First-principles data

HSE06 hybrid DFT gives AlCuCoV in F-43m, No. 216 a computed lowest direct bandgap of 0.17 eV. HSE06 hybrid DFT predicts that Pb2TlNaCl6 in R3, No. 146 has a computed lowest direct bandgap of 4.32 eV, a computed band gap with SOC of 3.16 eV and a computed spin-orbit-corrected direct band-gap energy of 3.22 eV. HSE06 hybrid DFT predicts that MoY2O5 in Pnma, No. 62 has a computed lowest direct bandgap of 2.29 eV. HSE06 hybrid DFT predicts that PbCs2I4 in C2/m, No. 12 has a computed lowest direct bandgap of 3.34 eV, a computed band gap with SOC of 2.50 eV and a computed spin-orbit-corrected direct band-gap energy of 2.67 eV. r2SCAN+rVV10 gives C12H12CoS in C2, No. 5 a computed lowest direct bandgap of 1.40 eV. r2SCAN meta-GGA predicts that Rb2RuTe3O12 in R-3m has a computed lowest direct bandgap of 0.91 eV and a computed band gap with SOC of 0.87 eV. HSE06 hybrid DFT predicts that NpURb2N4 in P2/m, No. 10 has a computed lowest direct bandgap of 1.23 eV. r2SCAN+U predicts that La2Cu2O5 in C2/c has a computed lowest direct bandgap of 1.42 eV. HSE06 hybrid DFT predicts that C14H10N2O in P21 has a computed lowest direct bandgap of 2.97 eV and a computed band gap with SOC of 2.96 eV. r2SCAN+U gives Cu2Y2O5 in C2/m, No. 12 a computed lowest direct bandgap of 1.85 eV. HSE06 hybrid DFT predicts that FeZnP2O7 in P21/c, No. 14 has a computed lowest direct bandgap of 4.00 eV. HSE06 hybrid DFT predicts that GaNaPH in P3m1, No. 156 has a computed lowest direct bandgap of 3.14 eV and a computed band gap with SOC of 2.60 eV. HSE06 hybrid DFT predicts that NbMnSr2O6 in C2/c, No. 15 has a computed lowest direct bandgap of 2.72 eV. r2SCAN+U gives PuGdO4 in I41/amd, No. 141 a computed lowest direct bandgap of 0.43 eV and a computed band gap with SOC of 0.51 eV. r2SCAN meta-GGA gives CdKClF2 in P4/mmm, No. 123 a computed lowest direct bandgap of 4.79 eV. r2SCAN meta-GGA predicts that CdRhIO6 in P-31c has a computed lowest direct bandgap of 1.40 eV and a computed band gap with SOC of 1.16 eV. HSE06 hybrid DFT gives ZrZnSr2S5 in Cmc21, No. 36 a computed lowest direct bandgap of 1.79 eV and a computed band gap with SOC of 1.72 eV. HSE06 hybrid DFT gives melanothallite (Cu2OCl2) a computed lowest direct bandgap of 3.14 eV. HSE06 hybrid DFT predicts that Ac2H2TeSe in P-3m1, No. 164 has a computed lowest direct bandgap of 2.90 eV, a computed band gap with SOC of 2.65 eV and a computed spin-orbit-corrected direct band-gap energy of 2.65 eV. HSE06 hybrid DFT gives YHIBr in R3m, No. 160 a computed lowest direct bandgap of 4.27 eV, a computed band gap with SOC of 3.78 eV and a computed spin-orbit-corrected direct band-gap energy of 4.00 eV. HSE06 hybrid DFT gives Ba2Ru3O8 in C2/m a computed lowest direct bandgap of 1.95 eV. HSE06 hybrid DFT predicts that Mn4MgSi8O22 in P1, No. 1 has a computed lowest direct bandgap of 1.96 eV. HSE06 hybrid DFT predicts that UCaLi2Cl8 in P-1, No. 2 has a computed lowest direct bandgap of 3.28 eV. r2SCAN+U predicts that Rb2CeCuF8 in P-1 has a computed lowest direct bandgap of 1.70 eV.